Simulation summary

Within ωB97M-V//ωB97X-D3(BJ), the gas-phase dissociative ionization e⁻ + AsH2(NHMe) → AsH2⁺ + NHMe + 2 e⁻ (remark: not checked against measurements) is found to have a thermodynamic threshold (T = 0 K) of 11.80 eV.
Within B2GP-PLYP-D3(BJ)//ωB97X-D3(BJ), the electron-induced dipolar dissociation of gaseous SiF3(NH2) into F⁻ and SiF2(NH2)⁺ (remark: not checked against measurements) is found to have a thermodynamic threshold (T = 0 K) of 11.13 eV.
Within B2GP-PLYP-D3(BJ)//ωB97X-D3(BJ), dissociative ionization of gaseous Sn(CF3) by electron impact yielding Sn⁺ + CF3 + 2 e⁻ (remark: not checked against measurements) is found to have a thermodynamic threshold (T = 0 K) of 9.33 eV.
Within B2GP-PLYP-D3(BJ)//ωB97X-D3(BJ), the gas-phase dissociative ionization e⁻ + ZrCpH2 → ZrCpH⁺ + H + 2 e⁻ (remark: not checked against measurements) is found to have a thermodynamic threshold (T = 0 K) of 8.89 eV.
the gas-phase dissociative ionization e⁻ + WO(OMe)2 → WO(OMe)⁺ + OCH3 + 2 e⁻ was studied in ωB97M-V//ωB97X-D3(BJ) (remark: not checked against measurements; a ground state's spin is unsure), where its thermodynamic threshold (T = 0 K) equals 12.66 eV.
Within PBE0-D3(BJ)//ωB97X-D3(BJ), the ionizing collision of an electron with a free InFI2 molecule producing InI2 + F⁺ + 2e (remark: not checked against measurements) is found to have a thermodynamic threshold (T = 0 K) of 21.70 eV.
the gas-phase dissociative ionization e⁻ + MoCl3(OiPr) → MoCl2(OiPr) + Cl⁺ + 2 e⁻ was studied in PBE0-D3(BJ)//ωB97X-D3(BJ) (remark: not checked against measurements), where its thermodynamic threshold (T = 0 K) equals 16.40 eV.
Within B2GP-PLYP-D3(BJ)//ωB97X-D3(BJ), the gas-phase electron–Ta(O)H collision process yielding the TaO⁺ fragment ion, a neutral H atom and 2 free electrons (remark: not checked against measurements; a ground state's spin is unsure) is found to have a thermodynamic threshold (T = 0 K) of 10.28 eV.
the Cl-loss channel forming SbBr2⁻ in DEA to gaseous SbClBr2 was studied in B2GP-PLYP-D3(BJ)//ωB97X-D3(BJ) (remark: not checked against measurements; a ground state's spin is unsure), where its thermodynamic threshold (T = 0 K) equals 1.30 eV.
the gas-phase dissociative ionization e⁻ + GaFBr → GaBr⁺ + F + 2 e⁻ was studied in CCSD(T)//ωB97X-D3(BJ) (remark: not checked against measurements), where its thermodynamic threshold (T = 0 K) equals 12.76 eV.
Within B2GP-PLYP-D3(BJ)//ωB97X-D3(BJ), the electron-induced dipolar dissociation of gaseous TaF5(NH3) into F⁻ and TaF4(NH3)⁺ (remark: not checked against measurements) is found to have a thermodynamic threshold (T = 0 K) of 9.40 eV.
the gas-phase electron–YOF collision process yielding the YO⁺ fragment ion, a neutral F atom and 2 free electrons was studied in ωB97M-V//ωB97X-D3(BJ) (remark: not checked against measurements), where its thermodynamic threshold (T = 0 K) equals 11.99 eV.